r²SCAN gives Ca3Rh2Pd2As4 (P-3m1) a CIELAB lightness L* of 74, a CIELAB a* (+ red, − green) of -2, a b* value of 2 and a CIELAB chroma of 3.

r²SCAN predicts that Mo3WB4 (Imm2, no. 44) has a CIELAB lightness L* of 84, a CIELAB a* (+ red, − green) of -3, a b* value of 8 and a CIELAB chroma of 8.

r²SCAN predicts that La2Rh4Ga3 (Cmce) has a CIELAB lightness L* of 78, a CIELAB a* (+ red, − green) of 0.00, a b* value of 1 and a CIELAB chroma of 1.

r²SCAN predicts that ZrNiZn (P-62m) has a CIELAB lightness L* of 81, a CIELAB a* (+ red, − green) of -1, a b* value of 1 and a CIELAB chroma of 1.